Calculated properties

| formula | symmetry | functional | remark | formation energy [eV/atom] |
|---|---|---|---|---|
| Sr4RhPt intermetallic | C2/c | WC | doubtful: it includes the strain energy of another functional's geometry | -0.48 |
| BaMg2P2O8 | P-3 | SevenNet-0 (machine-learned potential) | - | -2.77 |
| Be4CdZn3Te8 (beryllium cadmium zinc telluride) | P3m1 | SevenNet-l3i5 (machine-learned potential) | - | -0.37 |
| Sn2Se3Te | Pmn21 | rVV10 | doubtful: it relaxed to a cell whose proportions differ from the given one's by over 8% | -0.24 |
| Au3Al2 intermetallic | R-3m | hybrid DFT (HSE06) | doubtful: it includes the strain energy of another functional's geometry | -0.25 |
| TaNb3Mn2Ru6 intermetallic | I4mm | MACE-MPA-0 (machine-learned potential) | - | -0.21 |
| LaPdAuGe2 (lanthanum palladium gold germanide) | P4/nmm | N12 | doubtful: it includes the strain energy of another functional's geometry | -0.79 |
| GaAl3AsSb3 | P3m1 | DFT-PBEsol | - | -0.14 |
| BaHfAs2 | P63/mmc | rMS-RPBEl | doubtful: it includes the strain energy of another functional's geometry | -1.08 |
| Ba3CaMg2 | P4/mmm | hybrid DFT (HSE06) | doubtful: it includes the strain energy of another functional's geometry | -0.04 |
| Pt2Cu13 | P-1 | DFT (r2SCAN) | - | -0.07 |
| AlIn2GaSe2S2 | Cm | SCAN+rVV10 | - | -0.69 |
| Ni3Ag3Au2In16 intermetallic | I222 | DFT-PBEsol | - | -0.10 |
| BiInSe3 (bismuth indium selenide) | Pnma | SevenNet-0 (machine-learned potential) | - | -0.46 |
| Zr3Ag5 intermetallic | P4/mmm | DFT-PBEsol | - | -0.04 |
| Zr4RuRh3 intermetallic | Amm2 | hybrid DFT (HSE06) | - | -0.98 |